Compound & System & Theory & log10(k$_1$/s⁻¹), forward step, T = 200 °C & log10(k$_1$/s⁻¹), forward step, T = 300 °C & log10(k$_1$/s⁻¹), forward step, T = 400 °C & Base-10 logarithm of the per-site reverse rate constant in s⁻¹ at 300 °C and unit coverages \\
\hline
the reaction CH3CH2OH* → CH3CH2O* + H* on Mo(110) precovered with 3.6 PF3 per nm² & 1.12 nm² cell & harmonic transition-state theory on RPBE//rev-vdW-DF2 & 9.5 & 10.1 & 10.6 & 0.6 \\